| crystal | case | theory | remark | Cu Bader charge (ground state) [e] | Bader atomic charge q(Cu) in the core-hole final state, hole charge counted [e] | spread of the Cu 2p3/2 initial-state shifts across like atoms (highest minus lowest) [eV] |
|---|---|---|---|---|---|---|
| uncovered (111) face of copper | surface Cu atom (bonded to 9 Cu, and to F of the adsorbate; level with the adsorbate-free surface's top heavy atom; one of 5 alike) beside reacted GeF4 (split into F3Ge (on Cu) and F (on Cu)), 1.14 nm⁻² coverage | r²SCAN on r²SCAN+rVV10 geometries | other products may be lower | 0.19 | 0.68 | 0.16 |